Computed values

α-alumina (space group R-3c, #167), complex formed by carbon on the aluminum site and lanthanum on the aluminum site, charge -1, atom: C with 2 O at 1.36 to 1.38 Å and 1 La at 2.93 Å, part of the defect by r²SCAN ΔSCF (remark: such values missed their lab check; less sure, as charge may have moved towards the hole) → C 1s core-level binding energy shift relative to substitutional C on the Al site in charge state +1 -5.08 eV, final-state contribution to the C 1s core-level shift relative to C on the Al site in charge state +1 -0.03 eV
(0001)-oriented wurtzite-phase ZnO, surface-hydroxylated to 5.6 bridging OH groups/nm², C atom (in C2H5OZn; bonded to 2 H, O and C) of the adsorbed product of the step O-ZnEt* + H2O2 → O-Zn(OEt)* + H2O (earlier: ZnEt2 binds at O-H and loses Et as C2H6), coverage 0.92 per nm² by PBEsol ΔSCF on r²SCAN+rVV10 geometries (remark: not checked against measurements; the slab has an unscreened polarization field; the product may have lower forms) → C 1s binding energy shift vs. C bonded to 3 H and C in gas-phase DEZ -1.13 eV
clean (111) surface of platinum, C atom (bonded to 3 F and C; C-F 1.34 Å, C-C 1.53 Å) of intact adsorbed hexafluoroacetylacetone (enol), coverage 0.94 per nm² by RPBE ΔSCF on r²SCAN+rVV10 geometries (remark: not checked against measurements) → core-level C 1s binding-energy shift (relative to C bonded to 3 F and C in gaseous Hhfac, 1.34, 1.34, 1.34 and 1.52 Å from its heavy neighbours, after adding the adsorbate-free surface's work function) -2.01 eV
O-covered W(110) (0.50 ML, threefold sites, 2×1), C atom (in C3H9Si; bonded to 3 H and Si; one of 3 alike) of reacted SiMe3Cl (split into C3H9Si (on O) and Cl (on W)), coverage 0.88 per nm² by r²SCAN ΔSCF on r²SCAN+rVV10 geometries (remark: not checked against measurements; other products may be lower) → C 1s core-level shift relative to C bonded to 3 H and Si in gas-phase SiMe3Cl (adsorbate-free surface's work function added) -0.95 eV, initial-state part of the C 1s shift (relative to C bonded to 3 H and Si in gaseous SiMe3Cl, after adding the adsorbate-free surface's work function) 0.71 eV, final-state (screening) part of the C 1s shift (relative to C bonded to 3 H and Si in gaseous SiMe3Cl, after adding the adsorbate-free surface's work function) -1.66 eV
bare AlN (10-10) substrate, C atom (bonded to O and 2 C, and to N of the surface) of intact adsorbed hexafluoroacetylacetone (enol), coverage 1.08 per nm² by r²SCAN ΔSCF on r²SCAN+rVV10 geometries (remark: not checked against measurements; at best metastable, as a reacted form is lower) → change in carbon 1s binding energy from that of carbon bonded to O and 2 C in gaseous hexafluoroacetylacetone at heavy-atom distances of 1.31, 1.36 and 1.52 Å -1.01 eV, initial-state part of the C 1s shift (relative to C bonded to O and 2 C in gaseous Hhfac, 1.31, 1.36 and 1.52 Å from its heavy neighbours) 0.21 eV, final-state (screening) part of the C 1s shift (relative to C bonded to O and 2 C in gaseous Hhfac, 1.31, 1.36 and 1.52 Å from its heavy neighbours) -1.22 eV
unpassivated germanium (100) in the p(2×2) tilted-dimer structure, C atom (bonded to H, N and C; C-N 1.34 Å, C-C 1.41 Å) of intact adsorbed pyrrole, coverage 0.78 per nm² by HSE06 ΔSCF on r²SCAN+rVV10 geometries (remark: not checked against measurements; less sure, as electrons probably drifted into a level that the hole pulls down) → core-level C 1s binding-energy shift (relative to C bonded to H, N and C in gaseous pyrrole) -0.37 eV
zinc-blende GaAs (space group F-43m), C on As's site next to Sn on Ga's site, charge 0, atom: C with 3 Ga at 2.06 Å and 1 Sn at 2.21 Å, part of the defect by r²SCAN ΔSCF (remark: such values missed their lab check; one k-point can split like atoms by about 0.3 eV) → C 1s core-level binding energy shift relative to substitutional C on the As site in charge state -1 0.50 eV, initial-state contribution to the C 1s core-level shift relative to substitutional C on the As site in charge state -1 0.55 eV, final-state contribution to the C 1s core-level shift relative to C on the As site in charge state -1 -0.05 eV
clean β-Si3N4(0001) slab, C atom (bonded to 3 H and N; one of 6 alike) of intact adsorbed HfCp(NMe2)3, coverage 0.67 per nm² by HSE06 ΔSCF on r²SCAN+rVV10 geometries (remark: not checked against measurements; the surface is metastable, as it has a lower form; partly dissociated, with a bond stretched by over 18%; at best metastable, as a reacted form is lower) → BE(C 1s) − BE(C 1s of C bound to 3 H and one N in gas-phase HfCp(NMe2)3) 0.40 eV
α-cristobalite SiO2(101) with 4.9 NH2 per nm², C atom (in C4H10AlO; bonded to 3 H and Al) of the adsorbed product of the step N-H* + AlMe2(OiPr) → N-AlMe(OiPr)* + CH4, coverage 0.61 per nm² by r²SCAN ΔSCF on r²SCAN+rVV10 geometries (remark: not checked against measurements; one of several forms of this termination; the surface is metastable, as it has a lower form; the product may have lower forms) → ΔBE(C 1s) vs. C bonded to 3 H and Al in AlMe2(OiPr)(g) -1.73 eV, initial-state part of the C 1s shift (relative to C bonded to 3 H and Al in gaseous AlMe2(OiPr)) -1.08 eV, screening contribution to the C 1s CLS vs. C bonded to 3 H and Al in gas-phase dimethylaluminum isopropoxide -0.65 eV
TiO2(110) (rutile, clean surface), C atom (in CH3; bonded to 3 H, and to Ti of the surface) of the adsorbed product of the step AlMe3 → AlMe2* + Me*, coverage 0.87 per nm² by r²SCAN ΔSCF on r²SCAN+rVV10 geometries (remark: not checked against measurements; the product may have lower forms) → ΔEB(C 1s) relative to gaseous Me3Al (reference C bound to 3 H and Al) -1.10 eV, initial-state shift ΔE_init(C 1s) relative to C bonded to 3 H and Al in a free AlMe3 molecule 0.92 eV, final-state relaxation contribution to the C 1s BE shift with respect to the C atom bonded to 3 H and Al in the gas-phase trimethylaluminium molecule -2.02 eV
clean (111) surface of copper, C atom (bonded to O and 2 Co; one of 2 alike) of intact adsorbed Co2(CO)8, coverage 1.14 per nm² by RPBE ΔSCF on r²SCAN+rVV10 geometries (remark: not checked against measurements; at best metastable, as a reacted form is lower) → work-function-corrected C 1s binding-energy shift (φ of the adsorbate-free surface added) relative to C coordinated by O and 2 Co in the free Co2(CO)8 molecule -2.60 eV
Ru(0001), with a quarter layer of O in hcp hollows (2×2), C atom (bonded to 3 H and N; C-N 1.47 Å; one of 3 alike) of intact adsorbed SiH2(NMe2)2, coverage 0.99 per nm² by r²SCAN ΔSCF on r²SCAN+rVV10 geometries (remark: not checked against measurements; at best metastable, as a reacted form is lower; a bond of the surface opens) → core-level C 1s binding-energy shift (relative to C bonded to 3 H and N in gaseous SiH2(NMe2)2, after adding the adsorbate-free surface's work function) -1.29 eV, initial-state part of the C 1s shift (relative to C bonded to 3 H and N in gaseous SiH2(NMe2)2, after adding the adsorbate-free surface's work function) 0.91 eV, final-state (screening) part of the C 1s shift (relative to C bonded to 3 H and N in gaseous SiH2(NMe2)2, after adding the adsorbate-free surface's work function) -2.20 eV
clean m-ZrO2(001), C atom (in C2H5S; bonded to 2 H, C and S) of reacted EtSH (split into C2H5S (on Zr) and H (on O)), coverage 0.93 per nm² by HSE06 ΔSCF on r²SCAN+rVV10 geometries (remark: not checked against measurements; the surface is metastable, as it has a lower form; other products may be lower) → core-level C 1s binding-energy shift relative to C bonded to 2 H, C and S in gaseous EtSH -1.21 eV
CoSi2(111) without adsorbates, its outer trilayer consisting of one Co plane between two Si planes, C atom (bonded to 3 H and N; one of 6 alike) of intact adsorbed SiH(NMe2)3, coverage 0.91 per nm² by RPBE ΔSCF on r²SCAN+rVV10 geometries (remark: not checked against measurements; at best metastable, as a reacted form is lower; the hole is probably overscreened in this small cell) → ΔBE(C 1s) vs. C bonded to 3 H and N in SiH(NMe2)3(g) (adsorbate-free surface work function added) 0.10 eV
HfO2(001) (monoclinic, fluorinated, bridging F: 7.6 nm⁻²), C atom (in C6H15O3Si; bonded to 3 H and C; one of 3 alike) of reacted Si(OEt)4 (split into C6H15O3Si (on Hf and O) and C2H5O (on Hf)), coverage 0.95 per nm² by r²SCAN ΔSCF on r²SCAN+rVV10 geometries (remark: not checked against measurements; one of several forms of this termination; the surface is metastable, as it has a lower form; other products may be lower) → ΔEB(C 1s) versus C bonded to 3 H and C in Si(OEt)4 vapour 0.36 eV, initial-state part of the C 1s shift (relative to C bonded to 3 H and C in gaseous Si(OEt)4) 1.17 eV, final-state (screening) part of the C 1s shift (relative to C bonded to 3 H and C in gaseous Si(OEt)4) -0.81 eV
Si0.5Ge0.5(100)-(2×1):Cl with one Cl per dimer atom, C atom (in C4H10AlO; bonded to 3 H and C; one of 2 alike) of reacted AlMe2(OiPr) (split into C4H10AlClO (with Cl from the slab, with no bond to the surface) and CH3 (on Ge)), coverage 0.82 per nm² by PBEsol ΔSCF on r²SCAN+rVV10 geometries (remark: not checked against measurements; one random arrangement of the alloy; other products may be lower) → ΔEB(C 1s) vs. C bonded to 3 H and C in AlMe2(OiPr)(g) -0.82 eV